Within CCSD(T)//ωB97X-D3(BJ), the gas-phase formation of BBr2OCH(CH3)2 and HBr from BBr3 and CH3CH(CH3)OH by protonolysis is found to have a molar reaction enthalpy ΔrH at T = 298 K of -83.5 kJ mol⁻¹. the formation of PtH(CH3)2(OH)(CO) from Pt(CH3)2(CO) and H2O by gas-phase oxidative addition was studied in CCSD(T)//ωB97X-D3(BJ) (remark: the same calculation in ωB97M-V missed its lab check on transition metals' reaction enthalpies; a species has a lower, rearranged form), where its molar reaction enthalpy ΔrH at T = 298 K equals 38.7 kJ mol⁻¹. Within PW6B95-D3(BJ)//ωB97X-D3(BJ), the abstraction Al(C2H5)3(g) + H(g) → Al(CH3CH)(C2H5)2(g) + H2(g) is found to have a molar reaction enthalpy ΔrH at T = 298 K of -49.6 kJ mol⁻¹. Within PW6B95-D3(BJ)//ωB97X-D3(BJ), the gas-phase reaction MoCp2 + SiF(OH)(OSiH3)2 → MoH(OSiF(OSiH3)2)Cp2 (second reactant: a molecular model of a silanol beside a fluoride; surface modeled: silica) (remark: not checked against measurements) is found to have a molar reaction enthalpy ΔrH at T = 298 K of -137.9 kJ mol⁻¹.